Calculations on a surface Zr atom (bonded to 6 O and H; 1.3 Å below the adsorbate-free surface's top heavy atom) beside the adsorbed product of the step O-H* + SiH2Cl2 → O-SiH2Cl* + HCl on hydroxylated m-ZrO2(-111) slab with 4.5 bridge-bonded OH per nm² of surface (surface coverage 0.75 nm⁻²) with r²SCAN+rVV10 (remark: the product may have lower forms) yield a shortest Zr–O bond length of 2.03 Å, a longest Zr-O bond distance of 2.27 Å and a r(Zr-H) of 2.04 Å.